First-principles data

- orthorhombic Cd2SnS2Se (Imm2, orthorhombic): PBEsol calculated E_gap 0.00 eV